Relaxed structures from a DFT study of the reaction Al-O + HBr → Al-Br + H-O of one molecule with one Al-O bond in amorphous Al3O3N

They can include metastable forms, forms that only their symmetry keeps from distorting, and reference structures, such as a clean host or a free molecule. Many lattices were held, and may come from another functional. Learned potentials proposed many of the starting structures, and made any amorphous part.

A cell of the film after the reaction (48 Al, 1 Br, 1 H, 16 N and 48 O atoms), relaxed in r2SCAN+rVV10:
114
Lattice="10.7766 0.1565 -0.1228 0.1554 10.5228 -0.1041 -0.1265 -0.1055 10.3936" pbc="T T T"
N 4.915 4.032 -0.074
O 0.687 7.372 -0.072
Al 1.172 9.234 -0.033
O 10.799 2.203 0.163
O 1.871 0.247 0.522
Al 3.27 4.66 0.479
N 9.833 4.891 0.507
N 5.899 1.534 0.79
Al 10.293 6.651 0.781
Al 7.673 0.86 0.889
N 2.209 3.253 1.001
O 8.969 7.748 1.018
Al 7.256 8.338 1.016
Al 0.436 3.642 1.09
O 10.41 10.143 1.07
O 4.76 9.272 1.157
Al 5.824 3.336 1.408
N 3.139 6.293 1.448
O 8.769 2.062 1.532
O 7.143 4.463 1.509
Al 4.643 7.431 1.632
Al 10.406 1.305 1.701
O 1.885 8.717 1.797
N 7.758 9.922 1.95
Al 5.048 0.356 2.004
Al 8.841 3.964 1.992
N 6.417 7.139 2.132
Al 9.463 9.102 2.056
Al 2.346 10.352 2.204
O 3.496 1.088 2.331
O 0.359 6.395 2.45
O 10.529 3.462 2.611
Al 1.939 7.154 2.572
Al 2.897 2.71 2.651
O 4.535 3.591 2.706
Al 7.029 5.6 2.928
O 0.874 0.864 3.03
O 8.783 5.508 3.144
O 4.377 8.031 3.416
H 4.823 3.905 3.585
O 9.747 8.312 3.619
O 5.711 0.625 3.711
Al 7.379 10.253 3.693
Br 7.444 3.026 3.828
Al 10.049 6.524 3.808
Al 6.015 7.647 3.871
O 2.8 10.064 4.093
N 2.096 2.863 4.307
O 2.049 7.382 4.333
Al 0.338 3.542 4.407
O 8.726 0.113 4.674
Al 1.761 0.964 4.69
N 6.175 5.965 4.651
Al 3.358 8.549 4.746
O 0.451 5.278 4.778
N 7.031 8.819 4.811
Al 8.953 8.831 5.141
Al 5.601 1.298 5.382
O 3.403 5.171 5.523
Al 1.869 6.079 5.497
O 9.113 6.871 5.604
N 10.117 2.995 5.74
Al 8.937 1.451 5.816
O 4.912 2.894 5.777
Al 3.158 3.371 5.828
O 0.489 0.654 5.868
Al 7.507 6.106 5.906
Al 4.862 6.037 6.144
O 7.162 1.783 6.171
O 4.985 10.524 6.164
N 4.199 7.855 6.318
O 2.698 1.628 6.405
Al 5.972 8.934 6.418
O 10.138 8.968 6.499
O 7.655 4.479 6.601
Al 0.952 2.23 6.827
Al 6.282 3.252 7.003
O 1.762 3.848 6.999
Al 9.317 4.033 6.965
N 1.373 6.804 7.124
O 6.639 7.184 7.065
Al 10.208 7.174 7.189
O 2.286 9.76 7.171
Al 0.52 10.151 7.214
O 9.39 0.74 7.41
O 7.365 9.723 7.361
Al 3.506 0.434 7.548
O 5.266 4.853 7.574
Al 2.713 8.08 7.588
N 10.104 5.39 7.923
Al 1.194 5.166 8.03
Al 9.061 9.646 8.139
O 5.973 1.99 8.373
O 9.026 7.852 8.408
O 0.688 1.666 8.47
O 8.875 3.169 8.555
O 4.842 10.124 8.595
Al 7.347 7.454 8.693
Al 6.443 0.077 8.801
O 10.801 9.873 8.82
O 3.247 1.646 9.046
Al 9.687 1.63 8.994
Al 8.905 4.819 9.285
Al 5.543 5.318 9.324
O 7.339 5.72 9.286
N 2.811 8.356 9.402
O 2.217 5.212 9.459
O 8.168 0.507 9.585
Al 4.797 2.197 9.646
Al 4.668 8.716 9.737
N 6.634 8.778 9.737
Al 1.738 1.65 10.024
O 4.864 6.812 10.008
Al 2.306 6.845 10.197

A cell of the film after the reaction (48 Al, 1 Br, 1 H, 16 N and 48 O atoms), relaxed in r2SCAN+rVV10:
114
Lattice="10.7766 0.1565 -0.1228 0.1554 10.5228 -0.1041 -0.1265 -0.1055 10.3936" pbc="T T T"
Al 1.222 9.121 -0.08
O 10.606 2.188 0.143
N 9.831 4.91 0.471
O 1.619 0.305 0.611
Al 3.381 4.567 0.647
N 5.967 1.49 0.75
Al 10.342 6.654 0.717
Al 7.658 0.627 0.862
N 2.117 3.198 0.959
O 8.901 7.587 1.022
Al 7.198 8.198 1.031
O 10.457 9.765 0.962
Al 0.347 3.552 1.097
O 4.739 9.278 1.135
Al 5.807 3.348 1.333
Al 10.695 0.908 1.408
O 7.151 4.477 1.491
N 3.179 6.302 1.468
O 8.96 1.496 1.748
Al 4.518 7.561 1.816
O 2.03 8.691 1.81
Al 5.061 0.362 1.972
Al 8.875 4.382 2.018
Al 9.413 8.948 2.05
N 7.719 9.752 1.971
N 6.273 7.081 2.143
O 3.495 1.063 2.288
Al 2.398 10.311 2.29
O 4.411 3.702 2.353
O 0.302 6.432 2.452
Al 2.959 2.734 2.606
O 10.405 3.61 2.627
Al 1.911 7.124 2.568
H 8.73 1.721 2.67
O 0.825 0.767 3.024
Al 6.825 5.529 2.976
O 8.631 5.682 3.207
O 4.394 8.15 3.519
O 5.746 0.617 3.665
Br 7.489 3.024 3.739
O 9.745 8.322 3.66
Al 7.37 10.181 3.697
Al 10.017 6.553 3.855
Al 6.014 7.645 3.911
O 2.787 10.084 4.132
N 2.065 2.831 4.252
O 2.046 7.377 4.337
Al 0.32 3.545 4.388
O 8.706 0.104 4.668
Al 1.699 0.97 4.662
N 6.135 5.971 4.689
O 0.419 5.284 4.777
Al 3.319 8.573 4.832
N 7.035 8.792 4.848
Al 8.936 8.826 5.175
Al 5.599 1.276 5.335
O 3.362 5.15 5.48
Al 1.847 6.066 5.508
O 9.11 6.867 5.639
O 4.903 2.848 5.738
N 10.121 2.984 5.727
Al 8.953 1.433 5.809
Al 3.157 3.352 5.759
O 0.473 0.648 5.879
Al 7.486 6.119 5.918
O 7.171 1.782 6.105
Al 4.812 5.993 6.091
O 4.982 10.489 6.098
N 4.188 7.81 6.347
O 2.69 1.623 6.409
O 7.668 4.47 6.54
Al 5.958 8.906 6.463
O 10.139 8.947 6.503
Al 0.961 2.235 6.832
Al 6.283 3.232 6.927
Al 9.323 4.044 6.934
O 1.764 3.85 6.969
O 6.662 7.201 7.087
O 2.305 9.711 7.096
N 1.382 6.782 7.152
Al 10.222 7.146 7.216
Al 0.54 10.096 7.179
O 9.398 0.731 7.408
O 7.406 9.702 7.365
Al 3.522 0.39 7.496
O 5.284 4.801 7.458
Al 2.725 8.05 7.61
N 10.123 5.364 7.931
Al 1.235 5.133 8.08
Al 9.102 9.627 8.149
O 5.968 1.903 8.302
O 9.052 7.836 8.449
O 0.683 1.731 8.495
O 8.815 3.178 8.514
O 4.884 10.001 8.478
Al 7.357 7.449 8.705
Al 6.451 0.066 8.766
Al 9.653 1.67 8.944
O 0.087 9.67 8.897
O 3.272 1.496 9.081
Al 5.507 5.287 9.183
Al 8.878 4.819 9.256
O 7.314 5.705 9.255
N 2.781 8.409 9.425
O 2.302 5.135 9.484
O 8.208 0.475 9.587
Al 4.823 2.164 9.592
O 4.746 6.788 9.684
Al 4.676 8.66 9.7
N 6.638 8.751 9.775
Al 1.748 1.674 10.006
N 4.833 3.891 10.181
Al 2.478 6.775 10.152
O 0.671 7.178 10.3

A cell of the film after the gas was taken out (48 Al, 16 N and 48 O atoms), relaxed in r2SCAN+rVV10:
112
Lattice="10.7766 0.1565 -0.1228 0.1554 10.5228 -0.1041 -0.1265 -0.1055 10.3936" pbc="T T T"
O 0.721 7.286 -0.071
Al 1.224 9.173 -0.072
O 10.612 2.131 0.204
O 1.837 0.231 0.507
N 9.723 4.818 0.536
N 5.9 1.462 0.681
Al 3.386 4.558 0.658
Al 10.287 6.58 0.749
Al 7.674 0.811 0.927
N 2.127 3.179 0.903
Al 0.369 3.553 1.041
O 8.947 7.657 0.999
Al 7.232 8.252 1.011
O 4.778 9.212 1.123
O 10.377 10.08 1.078
Al 5.676 3.247 1.374
N 3.157 6.293 1.452
Al 10.36 1.222 1.746
Al 4.617 7.431 1.705
O 1.877 8.691 1.787
Al 5.048 0.321 1.931
O 8.682 1.951 1.86
N 7.73 9.827 1.935
Al 9.437 9.017 2.03
Al 8.843 3.879 2.072
O 7.052 4.006 2.091
N 6.403 7.009 2.12
Al 2.32 10.329 2.197
O 3.499 1.032 2.313
O 4.3 3.704 2.338
O 0.314 6.322 2.441
Al 1.891 7.113 2.538
Al 2.896 2.687 2.582
O 10.532 3.44 2.613
O 0.853 0.819 3.042
Al 6.928 5.488 3.047
O 8.712 5.323 3.282
O 4.44 8.073 3.432
O 5.839 0.767 3.58
O 9.708 8.224 3.595
Al 7.417 10.256 3.667
Al 10 6.439 3.812
Al 6.066 7.639 3.87
O 2.788 10.042 4.091
N 2.104 2.827 4.258
O 2.062 7.359 4.295
Al 0.38 3.525 4.389
O 8.789 0.087 4.615
Al 1.765 0.952 4.682
N 6.185 5.971 4.696
Al 3.36 8.531 4.733
O 0.449 5.258 4.775
N 7.049 8.838 4.803
Al 8.969 8.805 5.12
Al 5.629 1.343 5.261
O 3.383 5.17 5.488
Al 1.861 6.073 5.482
O 9.122 6.852 5.615
O 4.927 2.899 5.703
N 10.143 2.987 5.7
Al 3.178 3.367 5.741
Al 9.031 1.422 5.762
O 7.253 1.938 5.81
O 0.485 0.646 5.875
Al 7.509 6.129 5.945
Al 4.834 6.024 6.087
O 4.878 0.032 6.162
N 4.202 7.845 6.301
O 2.708 1.611 6.367
Al 5.979 8.961 6.43
O 7.702 4.483 6.547
O 10.152 8.947 6.478
Al 0.985 2.222 6.835
Al 6.321 3.267 6.868
Al 9.352 4.022 6.935
O 1.79 3.833 6.968
N 1.388 6.779 7.125
O 6.665 7.224 7.08
O 2.312 9.742 7.14
Al 10.234 7.138 7.198
Al 0.546 10.106 7.194
O 7.404 9.75 7.349
O 9.391 0.734 7.397
Al 3.555 0.408 7.472
O 5.303 4.844 7.465
Al 2.728 8.059 7.578
N 10.142 5.353 7.941
Al 1.255 5.128 8.055
Al 9.091 9.621 8.109
O 6.027 1.951 8.211
O 9.047 7.831 8.402
O 0.692 1.703 8.502
O 8.863 3.146 8.505
O 4.891 10.002 8.461
Al 7.367 7.433 8.702
Al 6.473 0.013 8.838
O 0.051 9.674 8.914
O 3.314 1.569 8.997
Al 9.67 1.616 8.989
Al 5.529 5.303 9.201
Al 8.893 4.774 9.26
O 7.339 5.688 9.266
N 2.792 8.335 9.399
Al 4.875 2.205 9.504
O 2.3 5.135 9.474
O 8.182 0.513 9.619
Al 4.676 8.648 9.69
N 6.653 8.751 9.739
O 4.846 6.789 9.847
Al 1.799 1.625 9.992
N 4.887 3.909 10.207
Al 2.373 6.763 10.171

A cell of the film after the reaction (48 Al, 1 Br, 1 H, 16 N and 48 O atoms), relaxed in r2SCAN+rVV10:
114
Lattice="10.8523 -0.1464 0.0521 -0.1467 10.4098 0.0056 0.0527 0.005 10.5906" pbc="T T T"
Al 4.675 2.672 0.028
O 4.007 1.026 0.081
N 0.311 4.291 0.141
Al 2.397 0.259 0.431
O 9.195 2.357 0.383
N 0.853 1.192 0.771
Al 2.007 4.57 0.814
N 4.767 6.719 0.79
O 5.668 9.437 0.812
Al 3.119 7.563 0.926
Al 10.025 10.255 0.967
Al 0.603 7.188 1.078
N 9.843 6.142 1.294
O 7.747 8.165 1.322
O 5.13 3.488 1.56
O 7.161 1.74 1.673
N -0.075 8.832 1.739
N 2.913 9.358 1.695
N 2.019 6.252 1.845
Al 6.12 7.608 1.785
Al 4.94 5.258 1.915
Al 10.223 4.444 2.103
Al 9.195 7.631 2.102
Al 8.842 2.182 2.165
Al 4.689 9.887 2.198
O 2.129 3.57 2.282
O 8.467 3.969 2.341
O 9.256 0.369 2.389
Al 1.119 2.129 2.385
O 6.513 5.951 2.48
Al 5.957 2.412 2.733
O 10.43 2.676 2.732
Al 1.41 9.417 2.856
O 5.248 0.88 3.24
O 5.489 8.556 3.19
O 1.483 0.765 3.411
O 3.93 5.259 3.4
Al 7.49 4.872 3.461
Al 2.015 5.322 3.513
O 0.219 4.969 3.634
O 8.65 8.046 3.772
Al 8.704 9.812 3.792
N 6.26 3.608 4.151
O 7.701 0.519 4.515
H 3.789 0.554 4.497
O 8.769 5.382 4.579
N 1.467 8.977 4.618
Al 4.711 4.384 4.67
Br 3.126 2.711 4.917
Al 5.59 7.994 4.851
O 8.689 2.863 4.986
Al 10.022 4.102 4.988
O 9.859 10.14 5.049
Al 0.842 0.403 5.061
Al 6.016 0.377 5.098
O 6.697 6.679 5.083
O 4.187 -0.025 5.171
Al 8.568 6.983 5.262
N 1.906 5.865 5.424
O 3.97 7.737 5.365
Al 9.176 1.244 5.514
O 0.096 2.071 5.503
Al 0.989 7.521 5.638
Al 2.925 9.131 5.738
Al 7.118 3.121 5.774
O 6.174 9.237 5.953
O 10.147 7.446 6.066
O 4.765 5.215 6.168
O 6.199 1.684 6.326
Al 3.443 6.405 6.391
O 1.815 0.518 6.629
Al 6.394 5.922 6.724
N 10.383 4.292 6.853
Al 1.367 4.859 6.968
N 7.25 4.304 7.133
O 8.141 6.674 7.063
O 9.033 1.422 7.25
Al 2.943 1.922 7.248
N 2.04 8.257 7.163
Al 10.753 2.452 7.284
O 1.682 3.152 7.488
O 5.509 7.228 7.574
O 8.289 9.181 7.64
Al 8.954 5.143 7.692
Al 9.514 7.858 7.744
Al 6.572 8.761 7.726
O 4.031 0.609 7.806
O 4.291 2.957 7.94
Al 5.6 1.52 8.016
N 2.739 5.728 8.041
Al 1.334 9.777 7.965
O 10.549 9.254 8.354
Al 9.405 0.124 8.453
Al 3.858 4.471 8.697
Al 2.474 7.408 8.729
O 5.916 10.176 8.707
O 10.822 1.523 8.819
O 10.039 6.437 8.751
Al 6.872 4.043 8.916
O 5.475 5.152 9.182
Al 4.156 10 9.273
O 8.469 4.613 9.418
O 6.89 7.86 9.439
O 3.996 8.184 9.398
O 2.255 10.021 9.419
Al 5.38 6.957 9.5
N 6.341 2.396 9.575
N 8.727 -0.027 10.219
Al 9.874 5.379 10.195
Al 0.048 2.512 10.303
O 3.366 3.893 10.326
O 1.714 7.463 10.284
Al 7.73 1.581 10.548
Al 7.247 9.169 10.52

A cell of the film with the gas or its products, at a minimum along the reaction's path (48 Al, 1 Br, 1 H, 16 N and 48 O atoms), relaxed in r2SCAN+rVV10:
114
Lattice="10.8304 -0.0225 -0.1457 -0.0193 10.6242 0.0151 -0.1452 0.0149 10.4436" pbc="T T T"
Al 6.606 0.999 -0.07
O 9.394 3.331 0.039
Al 2.182 9.044 0.075
Al 9.107 10.35 0.111
Al 8.291 6.9 0.212
O 3.732 8.131 0.325
Al 1.412 1.21 0.447
O 9.293 8.54 0.413
Al 0.621 5.85 0.485
O 6.776 2.646 0.606
O 1.109 7.506 0.591
O 5.418 10.52 0.645
O 7.445 5.26 0.789
Al 5.869 6.055 0.809
N 6.607 7.78 0.774
O 8.138 0.615 1.278
Al 3.842 0.763 1.342
N 4.256 5.591 1.526
Al 10.787 8.507 1.545
O 1.434 9.582 1.627
O 4.593 2.327 1.714
Al 9.783 3.648 1.806
O 2.158 1.54 2.035
O 0.156 5.036 1.989
Al 3.962 3.899 2.216
Al 6.479 2.775 2.431
Al 6.794 8.05 2.6
O 9.983 9.759 2.64
O 3.936 10.131 2.671
Al 8.486 0.038 2.852
O 10.694 2.568 2.897
O 10.682 7.301 2.869
N 8.269 3.583 2.98
Al 2.446 9.184 3.012
O 2.418 4.117 3.051
Al 4.036 6.476 3.124
O 7.974 6.79 3.101
O 5.429 3.951 3.328
Al 1.091 5.984 3.255
Al 1.603 2.58 3.352
N 2.472 7.357 3.375
N 7.032 9.65 3.444
O 5.445 7.434 3.516
O 6.259 1.457 3.689
Al 5.324 10.459 3.721
Al 7.917 5.135 3.972
Al 9.414 7.265 4.047
O 9.306 0.816 4.314
Al 9.345 2.63 4.288
O 1.55 9.984 4.311
Al 10.575 10.058 4.377
O 9.356 5.713 4.876
N 4.056 5.777 4.907
Al 5.118 4.321 5.036
O 1.08 5.8 5.049
O 2.099 2.182 5.142
N 9.297 8.764 5.076
O 6.646 5.356 5.198
Al 2.566 6.761 5.203
Al 7.588 9.475 5.194
Al 5.582 6.831 5.321
N 4.311 10.519 5.326
Al 6.535 1.805 5.429
O 10.516 3.384 5.385
O 7.912 2.896 5.591
O 6.185 8.466 5.767
Al 3.647 1.545 5.851
Al 2.397 9.842 5.953
N 5.037 2.764 6.108
Al 10.661 5.152 6.087
N 7.029 0.27 6.336
Al 0.965 2.734 6.495
N 2.71 8.078 6.47
O 0.61 9.888 6.485
Al 10.064 8.688 6.704
Al 5.442 9.872 6.697
O 5.283 6.555 7.138
O 2.906 0.626 7.24
Al 8.126 3.488 7.24
N 10.634 7.019 7.293
O 1.203 4.26 7.402
O 9.37 4.687 7.393
Al 8.165 0.465 7.776
O 0.418 1.693 7.775
Al 4.036 7.663 7.751
Br 7.548 8.32 7.792
O 9.551 10.033 7.759
Al 1.471 7.67 7.881
O 8.749 2.102 8.136
Al 5.108 2.94 8.057
Al 0.368 10.626 8.33
N 6.684 3.897 8.377
Al 6.153 5.671 8.363
Al 9.42 6.119 8.362
N 4.739 9.277 8.406
O 3.603 3.51 8.615
O 2.787 6.847 8.688
Al 3.814 0.299 8.778
O 5.291 1.367 8.856
H 8.402 8.518 8.949
O 1.28 9.145 8.868
Al 1.993 3.917 8.986
O 7.729 6.186 8.984
Al 10.217 2.262 9.234
O 7.609 0.064 9.399
O 5.017 6.032 9.636
N 10.521 0.556 9.98
O 1.01 2.82 10.008
Al 7.541 3.86 10.148
O 9.754 6.08 10.084
O 1.917 5.173 10.245
N 2.742 0.282 10.251
Al 3.318 6.33 10.338
Al 5.172 8.905 10.345

A cell of the film after the reaction (48 Al, 1 Br, 1 H, 16 N and 48 O atoms), relaxed in r2SCAN+rVV10:
114
Lattice="10.8304 -0.0225 -0.1457 -0.0193 10.6242 0.0151 -0.1452 0.0149 10.4436" pbc="T T T"
Al 6.624 0.998 0.002
O 9.426 3.275 0.098
Al 8.297 7.014 0.093
Al 2.274 9.004 0.124
O 9.362 8.492 0.207
Al 0.612 5.776 0.409
O 3.792 8.087 0.357
Al 1.449 1.155 0.518
Al 9.158 10.34 0.47
O 6.733 2.727 0.596
O 7.524 5.343 0.648
O 1.148 7.411 0.572
O 5.421 10.498 0.697
Al 5.918 6.08 0.827
N 6.654 7.817 0.805
O 7.972 0.725 1.331
Al 10.786 8.42 1.371
Al 3.9 0.649 1.513
N 4.299 5.56 1.53
O 1.411 9.514 1.613
O 4.607 2.256 1.786
Al 9.826 3.644 1.844
O 0.19 5.014 1.96
O 2.148 1.434 2.145
Al 3.971 3.854 2.209
O 9.866 9.857 2.189
Al 6.504 2.863 2.416
Al 6.82 8.076 2.605
O 10.631 7.315 2.766
O 3.89 9.922 2.792
Al 7.798 0.416 2.991
O 10.7 2.538 2.961
N 8.304 3.665 2.971
O 2.446 4.051 3.05
Al 3.999 6.474 3.098
Al 2.317 9.146 3.053
Al 1.045 6.01 3.234
O 7.936 6.82 3.154
O 5.418 3.937 3.329
Al 1.624 2.547 3.418
N 2.423 7.336 3.391
O 5.326 7.603 3.425
N 6.932 9.578 3.645
O 6.608 1.568 3.654
Al 10.468 10.201 3.813
Al 7.94 5.178 3.984
Al 9.429 7.312 4.013
Al 5.039 9.493 4.115
O 9.147 0.811 4.186
Al 9.295 2.656 4.309
O 1.402 10.04 4.304
O 9.42 5.736 4.82
N 9.616 8.939 4.842
N 4.052 5.772 4.873
Al 5.106 4.299 5.024
O 1.09 5.745 5.025
O 2.05 2.189 5.222
O 6.621 5.313 5.155
Al 2.545 6.749 5.215
Al 7.917 9.652 5.19
N 4.196 0.005 5.396
Al 6.522 1.759 5.433
O 10.466 3.358 5.44
Al 5.542 6.774 5.403
O 7.924 2.837 5.651
O 5.274 8.501 5.674
Al 3.611 1.629 5.962
Al 2.325 9.915 5.986
N 5.077 2.779 6.146
Al 10.676 5.147 6.085
N 7.053 0.189 6.399
Br 7.727 7.693 6.46
N 2.614 8.106 6.46
Al 10.266 8.674 6.507
Al 0.891 2.672 6.562
Al 5.371 9.917 6.752
O 0.677 9.964 6.75
O 5.232 6.481 7.17
N 10.709 7.027 7.238
Al 8.159 3.486 7.27
O 2.903 0.793 7.411
O 1.202 4.185 7.446
O 9.339 4.753 7.371
Al 4.055 7.73 7.644
O 0.264 1.646 7.834
Al 8.057 0.427 7.942
Al 1.506 7.675 7.936
O 9.427 9.735 7.883
Al 5.195 3.012 8.111
O 8.667 2.064 8.236
Al 9.394 6.245 8.272
N 6.777 4.028 8.415
Al 6.241 5.806 8.402
N 4.78 9.303 8.446
Al 0.415 10.586 8.46
O 3.669 3.511 8.676
O 2.868 6.874 8.669
H 9.208 9.184 8.675
O 7.724 6.701 8.832
Al 3.871 0.363 8.876
O 5.406 1.401 8.884
Al 2.036 3.857 9.008
O 1.281 9.093 8.999
Al 10.216 2.21 9.301
O 7.618 10.553 9.56
O 5.082 6.057 9.668
N 10.508 0.514 10.042
O 1.053 2.752 10.039
O 9.739 5.991 9.972
Al 7.6 3.855 10.164
O 1.957 5.146 10.213
Al 3.371 6.303 10.305
Al 5.213 8.899 10.349
N 2.798 0.246 10.354

A cell of the film with the gas or its products, at a minimum along the reaction's path (48 Al, 1 Br, 1 H, 16 N and 48 O atoms), relaxed in r2SCAN+rVV10:
114
Lattice="10.8304 -0.0225 -0.1457 -0.0193 10.6242 0.0151 -0.1452 0.0149 10.4436" pbc="T T T"
O 9.284 3.288 -0.063
Al 6.689 0.899 -0.002
Al 3.439 6.264 -0.014
Al 8.27 7.107 0.048
Al 1.566 1.493 0.077
Al 2.13 9.037 0.118
Al 9.181 10.326 0.065
O 3.68 8.097 0.379
O 9.342 8.572 0.447
O 7.487 5.27 0.525
Al 0.487 5.868 0.455
O 1.034 7.508 0.61
O 5.502 10.328 0.59
O 6.741 2.582 0.659
Al 5.901 5.986 0.814
N 6.634 7.717 0.87
Al 4.083 0.477 1.278
O 8.173 0.532 1.28
O 2.171 2.617 1.34
N 4.308 5.346 1.451
Al 10.779 8.484 1.602
Al 9.333 3.686 1.692
O 1.481 9.533 1.746
O 4.615 2.055 1.773
O 0.044 4.86 1.904
Al 3.681 3.609 2.043
Al 6.271 2.704 2.531
Al 1.052 3.354 2.469
O 10.337 2.565 2.606
H 1.403 0.529 2.659
Al 6.755 7.931 2.688
O 10.007 9.684 2.718
O 3.966 10.029 2.731
O 10.665 7.164 2.806
Al 8.464 10.569 2.893
N 8.013 3.592 3.013
O 2.273 4.477 3.035
Al 2.539 8.953 3.056
Al 4.048 6.073 3.182
O 7.968 6.715 3.171
Al 1.173 5.998 3.265
N 2.604 7.185 3.346
O 5.035 3.749 3.402
O 5.442 7.154 3.545
N 7 9.556 3.496
Br 1.794 1.378 3.816
O 6.24 1.377 3.806
Al 5.313 10.399 3.851
Al 7.833 5.101 4.061
Al 9.451 7.158 4.06
O 9.307 0.763 4.309
Al 9.311 2.585 4.253
O 1.54 9.446 4.434
Al 10.603 9.969 4.451
O 9.284 5.645 4.938
N 3.992 5.63 5.04
O 0.981 5.928 5.05
Al 4.963 4.115 5.146
N 9.314 8.655 5.1
O 10.574 3.388 5.247
O 6.549 5.141 5.248
Al 2.568 6.707 5.245
Al 7.599 9.293 5.226
Al 5.551 6.66 5.377
Al 6.612 1.661 5.537
N 4.321 10.38 5.466
O 7.976 2.778 5.615
O 2.468 2.513 5.847
O 6.316 8.238 5.865
Al 2.429 9.695 6.046
Al 10.639 5.154 6.082
Al 3.749 1.428 6.169
N 5.192 2.617 6.298
N 7.061 0.059 6.383
Al 0.932 2.797 6.546
O 0.572 9.871 6.517
N 2.722 7.961 6.578
Al 10.076 8.605 6.715
Al 5.516 9.614 6.755
Al 8.036 3.485 7.226
O 5.237 6.464 7.157
N 10.633 6.976 7.291
O 2.906 0.387 7.416
O 1.099 4.399 7.367
O 9.285 4.675 7.413
O 0.145 1.615 7.586
Al 8.14 0.327 7.814
Al 4.028 7.511 7.861
Al 1.456 7.603 7.941
O 9.444 9.784 7.854
O 8.536 2.039 8.159
Al 5.116 2.994 8.174
Al 9.339 6.187 8.287
Al 0.297 10.575 8.273
N 6.678 4.053 8.413
Al 6.253 5.86 8.396
N 4.828 9.123 8.47
O 3.635 3.673 8.716
O 7.714 6.863 8.674
O 2.726 6.714 8.764
Al 3.924 0.156 8.864
Al 1.994 4.146 8.877
O 1.255 9.109 8.899
O 5.292 1.373 8.959
Al 10.106 2.264 9.078
O 7.591 10.547 9.437
O 0.913 2.92 9.552
O 5.057 6.301 9.636
N 10.588 0.619 9.916
O 9.629 6.083 10.012
Al 7.438 3.75 10.082
N 2.777 0.252 10.326
O 1.824 5.17 10.343
Al 5.213 8.684 10.326

A cell of the film after the reaction (48 Al, 1 Br, 1 H, 16 N and 48 O atoms), relaxed in r2SCAN+rVV10:
114
Lattice="10.8304 -0.0225 -0.1457 -0.0193 10.6242 0.0151 -0.1452 0.0149 10.4436" pbc="T T T"
O 9.323 3.309 -0.059
Al 6.669 0.911 -0.026
Al 3.454 6.242 -0.013
Al 9.16 10.314 0.034
Al 1.57 1.465 0.132
Al 8.274 7.079 0.059
Al 2.169 9.022 0.087
Al 0.513 5.795 0.445
O 3.704 8.086 0.376
O 7.508 5.274 0.53
O 1.062 7.445 0.548
O 9.348 8.567 0.468
O 5.51 10.331 0.599
O 6.771 2.584 0.654
Al 5.91 5.977 0.815
N 6.645 7.712 0.868
Al 4.077 0.484 1.279
O 8.18 0.521 1.27
O 2.169 2.536 1.436
N 4.328 5.326 1.464
Al 0.005 8.433 1.65
Al 9.368 3.712 1.699
O 1.474 9.492 1.694
O 4.642 2.057 1.764
O 0.075 4.861 1.953
Al 3.678 3.593 2.072
H 10.676 0.011 2.255
Al 6.282 2.726 2.521
O 10.308 2.538 2.607
Al 1.088 3.232 2.635
O 10.12 9.892 2.631
Al 6.765 7.922 2.683
O 3.963 10.031 2.726
O 10.659 7.218 2.788
Al 8.369 0.063 2.92
N 8.025 3.624 3.01
Al 2.522 8.961 3.034
O 2.286 4.443 3.069
Al 1.169 5.977 3.237
Al 4.055 6.082 3.178
O 7.989 6.731 3.183
N 2.599 7.174 3.295
O 5.028 3.708 3.434
O 5.449 7.163 3.544
N 7.01 9.54 3.492
O 6.339 1.353 3.762
Al 5.318 10.394 3.836
Br 1.652 1.283 3.969
Al 7.829 5.12 4.072
Al 9.483 7.163 4.073
O 9.276 0.79 4.316
Al 9.317 2.622 4.267
O 1.546 9.33 4.454
Al 10.705 10.09 4.536
N 3.989 5.655 5.035
O 9.277 5.666 4.959
O 0.961 5.96 5.029
N 9.372 8.721 5.031
O 10.605 3.424 5.239
Al 4.921 4.11 5.17
O 6.539 5.141 5.249
Al 2.557 6.736 5.214
Al 7.627 9.292 5.219
Al 5.555 6.662 5.378
Al 6.649 1.666 5.52
N 4.352 10.389 5.455
O 8.007 2.793 5.618
O 6.354 8.233 5.867
Al 2.467 9.693 6.027
Al 3.748 1.461 6.14
O 2.62 2.737 6.059
Al 10.642 5.175 6.093
N 5.248 2.603 6.293
N 7.09 0.06 6.369
Al 0.984 2.834 6.536
O 0.587 9.914 6.505
N 2.73 7.96 6.58
Al 10.095 8.632 6.682
Al 5.542 9.619 6.749
Al 8.045 3.494 7.232
O 5.248 6.473 7.16
N 10.626 7.003 7.275
O 2.913 0.383 7.381
O 1.064 4.433 7.416
O 9.28 4.696 7.411
O 0.174 1.643 7.583
Al 8.157 0.343 7.803
O 9.463 9.8 7.84
Al 4.032 7.512 7.863
Al 1.461 7.598 7.938
O 8.56 2.049 8.168
Al 5.133 2.997 8.164
Al 9.349 6.202 8.288
Al 0.323 10.597 8.268
N 6.696 4.056 8.42
Al 6.262 5.859 8.397
N 4.838 9.129 8.463
O 7.723 6.867 8.687
Al 3.922 0.161 8.839
O 3.692 3.717 8.754
O 2.728 6.725 8.776
Al 2.03 4.117 8.873
O 1.262 9.116 8.884
O 5.294 1.374 8.957
Al 10.143 2.275 9.081
O 7.581 10.549 9.418
O 0.966 2.886 9.58
O 5.068 6.292 9.639
N 10.583 0.614 9.929
O 9.649 6.071 10.016
Al 7.469 3.754 10.082
N 2.789 0.244 10.312
Al 5.226 8.69 10.325
O 1.864 5.123 10.351
